Calculated properties

- ScTiRu2 in Fm-3m, (111) surface, ending in half a plane of Ru over Sc: DFT (r2SCAN) workfunction 3.59 eV
- YPd3S4 in Pm-3n, (110) surface, ending in half a plane of PdS2 over Pd: DFT (r2SCAN) outward relaxation of surface Pd atoms relative to the slab center -0.29 angstrom, outward relaxation of surface S atoms relative to the slab center -0.17 angstrom
- Ca2YTaO6 in P21/c, monoclinic: DFT (r2SCAN) formation energy -3.47 eV per atom
- La3Ni3Zn in Cmcm, orthorhombic, single niobium impurity atom: DFT (r2SCAN) (remark: it replaces Zn; with a chemical potential of -0.55 eV for the replaced atom) ΔH_sol (elemental solute reference) 1.13 eV
- sinoite (Si2N2O), P–F complex (P_Si–F_O): hybrid DFT (HSE06) (remark: some electrons of F_O–P_Si(-4) may be the host's own; F_O–P_Si(-4) may not be converged) metastable (3−/4−) CTL above the VBM 5.47 eV, metastable (3−/4−) CTL below the CBM 1.13 eV
- C in Fd-3m, Mg on C's site next to P on C's site: DFT (r2SCAN) pair binding energy (Mg_C^{×} + P_C^{•} → (Mg_C-P_C)^{•}, energy cost of separating the pair) 1.55 eV, pair binding energy (Mg_C′ + P_C^{•} → (Mg_C-P_C)^{×}, energy cost of separating the pair) 1.51 eV, pair binding energy (Mg_C′′ + P_C^{•} → (Mg_C-P_C)′, energy cost of separating the pair) 1.40 eV
- Ti2NbSi6 (001) in C222, orthorhombic, terminated by TiSi2 over NbSi2: DFT (r2SCAN) surface energy σ 2.07 J/m2
- Cu2CdSnSe2S2 in Fmm2, orthorhombic, N-for-Se substitution, in the growth regime where the defect forms most readily: r2SCAN with HSE06 band edges E_form (E_F at midgap) 3.00 eV